Computed values

Ca3CoScO6 (space group R-3c), holes; r2SCAN+U+SOC; Seebeck coefficient α for a doping density of 1e+18/cm³ at 900 K: 823 μV K⁻¹; Seebeck coefficient α for a doping density of 1e+19/cm³ at 900 K: 625 μV K⁻¹; Seebeck coefficient α for a doping density of 1e+20/cm³ at 900 K: 428 μV K⁻¹; Seebeck coefficient α for a doping density of 1e+21/cm³ at 900 K: 238 μV K⁻¹